- near-interface H interstitial in SiO2/Si(001), 7.1 Å into the Si from interface 1, bonded to 2 Si at charge +1, bonded to 1 Si at charge -1: HSE06 hybrid DFT (remark: one site in one model; this method missed its lab check) isotropic 29Si hyperfine splitting constant of the atom bearing the most spin density, in the 0 charge state -126.2 MHz